Simulation summary

HSE06 gives YCu2BiO2Se2 [#8] a formation energy of -1.5 eV per atom.
HSE06 predicts that the barium mercury phosphide BaHg2P2 [#164] (remark: doubtful: it includes the strain energy of another functional's geometry) has a formation energy of -0.5 eV per atom.
r2SCAN predicts that the zirconium niobium nitride ZrNb4N5 [#12] has a formation energy of -1.3 eV per atom.
PBEsol predicts that the scandium gallium magnesium oxide ScGaMgO4 [#160] has a formation energy of -2.8 eV per atom.
r2SCAN gives the Ir-Al compound Ir7Al [#225] a formation energy of -0.3 eV per atom.
r2SCAN gives Hf5TaGeC3 [#156] a formation energy of -0.6 eV per atom.
PET-OMAD-S (machine-learned potential) predicts that the Ti-Mo compound Ti3Mo5 [#44] has a formation energy of -0.1 eV per atom.
PBEsol predicts that SrTa2Sb2O11 [#8] has a formation energy of -2.2 eV per atom.